Calculated properties

formula & system & method & remark & result \\
\hline
one Ir atom replacing an Ni atom in the topmost plane of the spin-polarized, ferromagnetic Ni(111) surface & - & BEEF-vdW on rescaled rev-vdW-DF2 geometries & the same calculation in rev-vdW-DF2 missed its lab check on pure metals & ΔE for host + Ir(s) → host with Ir replacing one Ni + Ni(s, ferromagnetic) 0.07 eV; E$_{seg}$ (vs. equivalent site 4.0 Å deep, negative when this site is preferred) -0.03 eV \\
saturated AlN(10-10) with one Al–NH$_2$ bond per topmost Al and one N–H bond per topmost N & band of the Al-N stretch of NH2 bonded to Al (the higher in wavenumber of 2 such; one mode per cell) at the reacting site before the step N-H* + HfCl4 → N-HfCl3* + HCl, simulation cell of 0.9 nm² & r2SCAN+rVV10 & less sure, as it couples to atoms that were held & fraction of the band's vibrational character from the assigned motion 79 % \\
gaseous CoCp(NCMe) & name: (acetonitrile)(cyclopentadienyl)cobalt & ωB97M-V//ωB97X-D3(BJ) & not checked against measurements & vertical electron detachment energy of the anion 0.89 eV \\
amorphous Ga2O3 & O atom (neighbours Ga at 1.88 Å (which has 5 O), Ga at 1.91 Å (6 O), Ga at 1.93 Å (4 O), Ga at 2.32 Å (5 O); 2.46 Å from the defect) at interstitial H (charge -1; as H on metal; nearest metals Ga at 1.6 Å, Ga at 2.8 Å, Ga at 2.9 Å, Ga at 3.0 Å and Ga at 3.2 Å) & r2SCAN ΔSCF & not checked against measurements; a learned potential made the glass; usually not the lowest form at this charge; without the cell's charged background, about 0.2 eV higher per unit of positive charge & E$_B$(O 1s) − ⟨E$_B$(O 1s, defect-free film)⟩ 0.05 eV \\